Q: What does PET-MAD-S 1.6 (machine-learned potential) give for RuLiZn2 (space group Fm-3m)?
A: The lowest optical phonon frequency at Γ (imaginary shown as negative) is 172.0 cm⁻¹.

Q: What does PET-OMat-S (machine-learned potential) give for rhombohedral C9Si (space group R3m)?
A: The lowest optical phonon frequency at Γ (imaginary shown as negative) is 227.1 cm⁻¹.

Q: What does HSE06 hybrid DFT give for double perovskite Ca3O6W ((100) biaxial strain, ε∥ = +2.4%, ε⊥ = 0)?
A: The lowest optical phonon frequency at Γ (imaginary shown as negative) is 56.08 cm⁻¹.

Task: estimate the r2SCAN meta-GGA result for orthorhombic C2GeSi5 (space group Pmm2).
Answer: lowest optical phonon frequency at Γ (imaginary shown as negative) 108.4 cm⁻¹

Q: What does HSE06 hybrid DFT give for orthorhombic Al2As2In3P3 (space group Imm2) (under biaxial strain of -1% in the (001) plane)?
A: The lowest optical phonon frequency at Γ (imaginary shown as negative) is 49.30 cm⁻¹.

Task: estimate the rVV10 result for monoclinic Ge3S2Se6Sn (space group Pm).
Answer: lowest optical phonon frequency at Γ (imaginary shown as negative) 23.72 cm⁻¹

Q: What does MACE-MPA-0 (machine-learned potential) give for cubic Laves phase Cr2Nb ((001) biaxial strain, ε∥ = +1.5%, ε⊥ = 0)?
A: The lowest optical phonon frequency at Γ (imaginary shown as negative) is 138.7 cm⁻¹.

Q: What does r2SCAN meta-GGA give for ZnHg5Se4Te2 (space group P3m1)?
A: The lowest optical phonon frequency at Γ (imaginary shown as negative) is 14.07 cm⁻¹.